First-principles data

[DFT-r2SCAN] zinc oxide(150) surface (space group Cmcm, No. 63): surface energy σ = 0.92 J/m^2
[DFT-r2SCAN] monoclinic thorium dicarbide(10-1) surface: surface energy σ = 1.03 J/m^2
[DFT-r2SCAN] Fe2Pd5(221) surface (space group C2/c, No. 15): surface energy σ = 1.70 J/m^2
[r2SCAN+rVV10] NaSnP(0001) surface (space group R-3m, No. 166): surface energy σ = 0.50 J/m^2
[DFT-r2SCAN] CaNi5Pt42 (space group P-3m1), (0001) surface: surface energy σ = 1.34 J/m^2
[DFT-r2SCAN] BiNb7Mo4O32(010) surface (space group P1, No. 1): surface energy σ = 0.68 J/m^2
[DFT-r2SCAN] Ag3SBr (space group Cmcm), (001) surface (remark: perhaps lowered by a distortion): surface energy σ = 0.15 J/m^2
[DFT-r2SCAN] NiZnSb(100) surface (space group F-43m, No. 216), NM calculation: surface energy σ = 1.25 J/m^2
[r2SCAN+rVV10] AgSb2Se6(0001) surface (space group P-31m, No. 162): surface energy σ = 0.21 J/m^2
[r2SCAN+rVV10] Sr3Sn4Se(001) surface (space group I4/mcm, No. 140): surface energy σ = 0.72 J/m^2
[r2SCAN+rVV10] BaIr2Al2(001) surface (space group P4/nmm, No. 129): surface energy σ = 0.31 J/m^2
[r2SCAN+rVV10] Rh2Pd6ZnIn7(110) surface (space group Fd-3m, No. 227): surface energy σ = 1.26 J/m^2
[DFT-r2SCAN] Ni5Mn2O8 (space group Immm), (013) surface (remark: may be polar): surface energy σ = 1.50 J/m^2
[r2SCAN+rVV10] Ba2CuSi3(30-31) surface (space group P6/mmm, No. 191): surface energy σ = 0.99 J/m^2
[DFT-r2SCAN] Y4GeS4 (space group C2/m), (001) surface: surface energy σ = 0.50 J/m^2
[DFT-r2SCAN] Ac2NTe(100) surface (space group P4/nmm, No. 129): surface energy σ = 0.49 J/m^2